First-principles data

amorphous Ca70Zr20Mg5P5 by r2SCAN (remark: a learned potential made the glass; the alloy has partly unmixed) => vibrational specific heat (harmonic, T = 500 K) 0.501 kJ/(kg K), vibrational specific heat (harmonic, T = 600 K) 0.503 kJ/(kg K)
melt-quenched amorphous germanium-tellurium-selenium (20 at.% Ge, 32 at.% Te and 48 at.% Se) by r2SCAN+rVV10 (remark: a learned potential made the glass) => vibrational specific heat (harmonic, T = 100 K) 0.195 kJ/(kg K), vibrational specific heat (harmonic, T = 150 K) 0.227 kJ/(kg K), vibrational specific heat (harmonic, T = 200 K) 0.242 kJ/(kg K), vibrational specific heat (harmonic, T = 250 K) 0.251 kJ/(kg K), vibrational specific heat (harmonic, T = 300 K) 0.256 kJ/(kg K), vibrational specific heat (harmonic, T = 400 K) 0.261 kJ/(kg K)
melt-quenched amorphous Ta-Al-O (cation ratio Ta:Al = 51:49) by r2SCAN+rVV10 (remark: a learned potential made the glass) => vibrational specific heat (harmonic, T = 100 K) 0.146 kJ/(kg K), vibrational specific heat (harmonic, T = 150 K) 0.224 kJ/(kg K), vibrational specific heat (harmonic, T = 200 K) 0.289 kJ/(kg K), vibrational specific heat (harmonic, T = 250 K) 0.340 kJ/(kg K), vibrational specific heat (harmonic, T = 300 K) 0.380 kJ/(kg K), vibrational specific heat (harmonic, T = 400 K) 0.434 kJ/(kg K)
melt-quenched amorphous Si:H (21 at.% H, mass density 2.302 g cm⁻³) by r2SCAN+rVV10 (remark: a learned potential made the glass) => vibrational specific heat (harmonic, T = 500 K) 0.933 kJ/(kg K), vibrational specific heat (harmonic, T = 600 K) 0.970 kJ/(kg K)
melt-quenched amorphous ITZO (In:Zn:Sn = 55:24:21) by r2SCAN+rVV10 (remark: a learned potential made the glass) => vibrational specific heat (harmonic, T = 500 K) 0.442 kJ/(kg K), vibrational specific heat (harmonic, T = 600 K) 0.455 kJ/(kg K)
amorphous Hf41Zr39Al20 oxide by r2SCAN+rVV10 (remark: a learned potential made the glass) => vibrational specific heat (harmonic, T = 100 K) 0.141 kJ/(kg K), vibrational specific heat (harmonic, T = 150 K) 0.221 kJ/(kg K), vibrational specific heat (harmonic, T = 200 K) 0.285 kJ/(kg K), vibrational specific heat (harmonic, T = 250 K) 0.334 kJ/(kg K), vibrational specific heat (harmonic, T = 300 K) 0.370 kJ/(kg K), vibrational specific heat (harmonic, T = 400 K) 0.417 kJ/(kg K)
melt-quenched amorphous Sn-Ga-In-Zn-O (cation ratio Sn:Ga:In:Zn = 54:23:14:9) by r2SCAN+rVV10 (remark: a learned potential made the glass) => vibrational specific heat (harmonic, T = 100 K) 0.168 kJ/(kg K), vibrational specific heat (harmonic, T = 150 K) 0.250 kJ/(kg K), vibrational specific heat (harmonic, T = 200 K) 0.314 kJ/(kg K), vibrational specific heat (harmonic, T = 250 K) 0.362 kJ/(kg K), vibrational specific heat (harmonic, T = 300 K) 0.397 kJ/(kg K), vibrational specific heat (harmonic, T = 400 K) 0.443 kJ/(kg K)
melt-quenched amorphous Sn-Zr-Mg-Ga-O (cation ratio Sn:Zr:Mg:Ga = 36:26:20:18) by r2SCAN+rVV10 (remark: a learned potential made the glass) => vibrational specific heat (harmonic, T = 100 K) 0.180 kJ/(kg K), vibrational specific heat (harmonic, T = 150 K) 0.279 kJ/(kg K), vibrational specific heat (harmonic, T = 200 K) 0.357 kJ/(kg K), vibrational specific heat (harmonic, T = 250 K) 0.415 kJ/(kg K), vibrational specific heat (harmonic, T = 300 K) 0.457 kJ/(kg K), vibrational specific heat (harmonic, T = 400 K) 0.511 kJ/(kg K)
melt-quenched amorphous Ta-Al-Nb-Hf-O (cation ratio Ta:Al:Nb:Hf = 55:18:16:11) by r2SCAN+rVV10 (remark: a learned potential made the glass) => vibrational specific heat (harmonic, T = 100 K) 0.139 kJ/(kg K), vibrational specific heat (harmonic, T = 150 K) 0.208 kJ/(kg K), vibrational specific heat (harmonic, T = 200 K) 0.263 kJ/(kg K), vibrational specific heat (harmonic, T = 250 K) 0.305 kJ/(kg K), vibrational specific heat (harmonic, T = 300 K) 0.337 kJ/(kg K), vibrational specific heat (harmonic, T = 400 K) 0.380 kJ/(kg K)
melt-quenched amorphous germanium-sulfur (39 at.% Ge and 61 at.% S) by r2SCAN+rVV10 (remark: a learned potential made the glass) => vibrational specific heat (harmonic, T = 500 K) 0.499 kJ/(kg K), vibrational specific heat (harmonic, T = 600 K) 0.506 kJ/(kg K)
melt-quenched amorphous Al-Hf-Si-Zr-O (cation ratio Al:Hf:Si:Zr = 61:18:14:7) by r2SCAN+rVV10 (remark: a learned potential made the glass) => vibrational specific heat (harmonic, T = 100 K) 0.167 kJ/(kg K), vibrational specific heat (harmonic, T = 150 K) 0.280 kJ/(kg K), vibrational specific heat (harmonic, T = 200 K) 0.377 kJ/(kg K), vibrational specific heat (harmonic, T = 250 K) 0.456 kJ/(kg K), vibrational specific heat (harmonic, T = 300 K) 0.518 kJ/(kg K), vibrational specific heat (harmonic, T = 400 K) 0.604 kJ/(kg K)
melt-quenched amorphous SiN₀.₃₇ (mass density 2.443 g cm⁻³) by r2SCAN+rVV10 (remark: a learned potential made the glass) => vibrational specific heat (harmonic, T = 100 K) 0.245 kJ/(kg K), vibrational specific heat (harmonic, T = 150 K) 0.412 kJ/(kg K), vibrational specific heat (harmonic, T = 200 K) 0.544 kJ/(kg K), vibrational specific heat (harmonic, T = 250 K) 0.645 kJ/(kg K), vibrational specific heat (harmonic, T = 300 K) 0.721 kJ/(kg K), vibrational specific heat (harmonic, T = 400 K) 0.823 kJ/(kg K)
amorphous La50Nb50 oxide by r2SCAN+rVV10 (remark: a learned potential made the glass) => vibrational specific heat (harmonic, T = 500 K) 0.456 kJ/(kg K), vibrational specific heat (harmonic, T = 600 K) 0.470 kJ/(kg K)
melt-quenched amorphous W₅TiB₄ by r2SCAN (remark: a learned potential made the glass) => vibrational specific heat (harmonic, T = 100 K) 0.104 kJ/(kg K), vibrational specific heat (harmonic, T = 150 K) 0.139 kJ/(kg K), vibrational specific heat (harmonic, T = 200 K) 0.164 kJ/(kg K), vibrational specific heat (harmonic, T = 250 K) 0.183 kJ/(kg K), vibrational specific heat (harmonic, T = 300 K) 0.197 kJ/(kg K), vibrational specific heat (harmonic, T = 400 K) 0.214 kJ/(kg K)
amorphous Sb36As28Se36 by r2SCAN+rVV10 (remark: a learned potential made the glass) => vibrational specific heat (harmonic, T = 100 K) 0.201 kJ/(kg K), vibrational specific heat (harmonic, T = 150 K) 0.232 kJ/(kg K), vibrational specific heat (harmonic, T = 200 K) 0.246 kJ/(kg K), vibrational specific heat (harmonic, T = 250 K) 0.253 kJ/(kg K), vibrational specific heat (harmonic, T = 300 K) 0.257 kJ/(kg K), vibrational specific heat (harmonic, T = 400 K) 0.262 kJ/(kg K)
amorphous Ge47S30Te23 by r2SCAN+rVV10 (remark: a learned potential made the glass) => vibrational specific heat (harmonic, T = 100 K) 0.224 kJ/(kg K), vibrational specific heat (harmonic, T = 150 K) 0.272 kJ/(kg K), vibrational specific heat (harmonic, T = 200 K) 0.297 kJ/(kg K), vibrational specific heat (harmonic, T = 250 K) 0.311 kJ/(kg K), vibrational specific heat (harmonic, T = 300 K) 0.319 kJ/(kg K), vibrational specific heat (harmonic, T = 400 K) 0.329 kJ/(kg K)
melt-quenched amorphous IZO (In:Zn = 72:28) by r2SCAN+rVV10 (remark: a learned potential made the glass) => vibrational specific heat (harmonic, T = 100 K) 0.180 kJ/(kg K), vibrational specific heat (harmonic, T = 150 K) 0.257 kJ/(kg K), vibrational specific heat (harmonic, T = 200 K) 0.315 kJ/(kg K), vibrational specific heat (harmonic, T = 250 K) 0.356 kJ/(kg K), vibrational specific heat (harmonic, T = 300 K) 0.385 kJ/(kg K), vibrational specific heat (harmonic, T = 400 K) 0.420 kJ/(kg K)
melt-quenched amorphous Mg/Ta-doped Al₂O₃ (14 cation % Mg and 6 cation % Ta) by r2SCAN+rVV10 (remark: a learned potential made the glass) => vibrational specific heat (harmonic, T = 500 K) 0.878 kJ/(kg K), vibrational specific heat (harmonic, T = 600 K) 0.923 kJ/(kg K)
melt-quenched amorphous Si₂₆.₃B₈.₇Ca₂.₆O₅₀.₅N₁₁.₉ by r2SCAN+rVV10 (remark: a learned potential made the glass; the cells have voids) => vibrational specific heat (harmonic, T = 100 K) 0.258 kJ/(kg K), vibrational specific heat (harmonic, T = 150 K) 0.408 kJ/(kg K), vibrational specific heat (harmonic, T = 200 K) 0.539 kJ/(kg K), vibrational specific heat (harmonic, T = 250 K) 0.651 kJ/(kg K), vibrational specific heat (harmonic, T = 300 K) 0.747 kJ/(kg K), vibrational specific heat (harmonic, T = 400 K) 0.895 kJ/(kg K)
melt-quenched amorphous Si-Ca-La-O (cation ratio Si:Ca:La = 54:35:11) by r2SCAN+rVV10 (remark: a learned potential made the glass) => vibrational specific heat (harmonic, T = 100 K) 0.260 kJ/(kg K), vibrational specific heat (harmonic, T = 150 K) 0.390 kJ/(kg K), vibrational specific heat (harmonic, T = 200 K) 0.490 kJ/(kg K), vibrational specific heat (harmonic, T = 250 K) 0.569 kJ/(kg K), vibrational specific heat (harmonic, T = 300 K) 0.631 kJ/(kg K), vibrational specific heat (harmonic, T = 400 K) 0.721 kJ/(kg K)
melt-quenched amorphous Hf-Sc-O (cation ratio Hf:Sc = 55:45) by r2SCAN+rVV10 (remark: a learned potential made the glass) => vibrational specific heat (harmonic, T = 500 K) 0.421 kJ/(kg K), vibrational specific heat (harmonic, T = 600 K) 0.435 kJ/(kg K)
amorphous Si69La21Al10 oxynitride with 50% N by r2SCAN+rVV10 (remark: a learned potential made the glass) => vibrational specific heat (harmonic, T = 500 K) 0.677 kJ/(kg K), vibrational specific heat (harmonic, T = 600 K) 0.718 kJ/(kg K)
amorphous Ge55Ta45 oxide by r2SCAN+rVV10 (remark: a learned potential made the glass) => vibrational specific heat (harmonic, T = 100 K) 0.158 kJ/(kg K), vibrational specific heat (harmonic, T = 150 K) 0.232 kJ/(kg K), vibrational specific heat (harmonic, T = 200 K) 0.289 kJ/(kg K), vibrational specific heat (harmonic, T = 250 K) 0.333 kJ/(kg K), vibrational specific heat (harmonic, T = 300 K) 0.367 kJ/(kg K), vibrational specific heat (harmonic, T = 400 K) 0.414 kJ/(kg K)
melt-quenched amorphous arsenic-tellurium-selenium (28 at.% As, 65 at.% Te and 7 at.% Se) by r2SCAN+rVV10 (remark: a learned potential made the glass) => vibrational specific heat (harmonic, T = 100 K) 0.182 kJ/(kg K), vibrational specific heat (harmonic, T = 150 K) 0.204 kJ/(kg K), vibrational specific heat (harmonic, T = 200 K) 0.214 kJ/(kg K), vibrational specific heat (harmonic, T = 250 K) 0.218 kJ/(kg K), vibrational specific heat (harmonic, T = 300 K) 0.221 kJ/(kg K), vibrational specific heat (harmonic, T = 400 K) 0.224 kJ/(kg K)
melt-quenched amorphous germanium-antimony-tellurium-selenium (32 at.% Ge, 16 at.% Sb, 21 at.% Te and 31 at.% Se) by r2SCAN+rVV10 (remark: a learned potential made the glass) => vibrational specific heat (harmonic, T = 100 K) 0.200 kJ/(kg K), vibrational specific heat (harmonic, T = 150 K) 0.231 kJ/(kg K), vibrational specific heat (harmonic, T = 200 K) 0.244 kJ/(kg K), vibrational specific heat (harmonic, T = 250 K) 0.251 kJ/(kg K), vibrational specific heat (harmonic, T = 300 K) 0.256 kJ/(kg K), vibrational specific heat (harmonic, T = 400 K) 0.260 kJ/(kg K)
amorphous La61Nb39 oxide by r2SCAN+rVV10 (remark: a learned potential made the glass) => vibrational specific heat (harmonic, T = 100 K) 0.181 kJ/(kg K), vibrational specific heat (harmonic, T = 150 K) 0.258 kJ/(kg K), vibrational specific heat (harmonic, T = 200 K) 0.313 kJ/(kg K), vibrational specific heat (harmonic, T = 250 K) 0.352 kJ/(kg K), vibrational specific heat (harmonic, T = 300 K) 0.380 kJ/(kg K), vibrational specific heat (harmonic, T = 400 K) 0.414 kJ/(kg K)
amorphous Si52Al48 oxynitride with 20% N by r2SCAN+rVV10 (remark: a learned potential made the glass) => vibrational specific heat (harmonic, T = 100 K) 0.225 kJ/(kg K), vibrational specific heat (harmonic, T = 150 K) 0.387 kJ/(kg K), vibrational specific heat (harmonic, T = 200 K) 0.529 kJ/(kg K), vibrational specific heat (harmonic, T = 250 K) 0.649 kJ/(kg K), vibrational specific heat (harmonic, T = 300 K) 0.748 kJ/(kg K), vibrational specific heat (harmonic, T = 400 K) 0.893 kJ/(kg K)
amorphous Ta48Ti27La25 oxide by r2SCAN+rVV10 (remark: a learned potential made the glass) => vibrational specific heat (harmonic, T = 500 K) 0.410 kJ/(kg K), vibrational specific heat (harmonic, T = 600 K) 0.424 kJ/(kg K)
melt-quenched amorphous Si-Y-Al-O (cation ratio Si:Y:Al = 50:32:18) by r2SCAN+rVV10 (remark: a learned potential made the glass) => vibrational specific heat (harmonic, T = 500 K) 0.754 kJ/(kg K), vibrational specific heat (harmonic, T = 600 K) 0.794 kJ/(kg K)
amorphous nickel-zirconium-copper (59 at.% Ni, 34 at.% Zr and 7 at.% Cu) by r2SCAN (remark: a learned potential made the glass) => vibrational specific heat (harmonic, T = 100 K) 0.229 kJ/(kg K), vibrational specific heat (harmonic, T = 150 K) 0.287 kJ/(kg K), vibrational specific heat (harmonic, T = 200 K) 0.314 kJ/(kg K), vibrational specific heat (harmonic, T = 250 K) 0.328 kJ/(kg K), vibrational specific heat (harmonic, T = 300 K) 0.336 kJ/(kg K), vibrational specific heat (harmonic, T = 400 K) 0.345 kJ/(kg K)
melt-quenched amorphous germanium-sulfur (32 at.% Ge and 68 at.% S) by r2SCAN+rVV10 (remark: a learned potential made the glass) => vibrational specific heat (harmonic, T = 500 K) 0.527 kJ/(kg K), vibrational specific heat (harmonic, T = 600 K) 0.535 kJ/(kg K)
melt-quenched amorphous Si-doped Al₂O₃ (22 cation % Si) by r2SCAN+rVV10 (remark: a learned potential made the glass) => vibrational specific heat (harmonic, T = 500 K) 1.01 kJ/(kg K), vibrational specific heat (harmonic, T = 600 K) 1.06 kJ/(kg K)